Simulation summary

Q: What does rev-vdW-DF2 give for an ordered monolayer of the amine C18H39N (R-NH2 → RNH2*, R = octadecyl) on pristine (110) facet of W (3.54 molecules per nm², 1 per cell)?
A: The total number of gauche linkages in the tails is 0 per cell, the avg. no. of bonds to substrate is 1 per molecule and the d(N_mol–W_surf) is 2.31 angstrom.

Task: estimate the rev-vdW-DF2 result for an ordered monolayer of the sulfonic acid C8H18O3S (R-SO3H → RSO3* + H*, R = octyl, H* on a surface anion) on α-Al2O3 (surface orientation (0001), no adsorbates) (2.56 molecules per nm², 1 per cell).
Answer: total number of gauche linkages in the tails 0 per cell, avg. no. of bonds to substrate 2 per molecule and mean bond length between adsorbate O and surface Al 1.88 angstrom

Task: estimate the rev-vdW-DF2 result for an ordered monolayer of the thiol C6H5F9S (R-SH → RS* + ½ H2, R = 1H,1H,2H,2H-perfluorohexyl) on pristine (111) facet of Cu (3.64 molecules per nm², 2 per cell) (remark: without the metal adatoms that real thiolates bind).
Answer: total number of gauche linkages in the tails 0 per cell, avg. no. of bonds to substrate 3 per molecule and mean bond length between adsorbate S and surface Cu 2.44 angstrom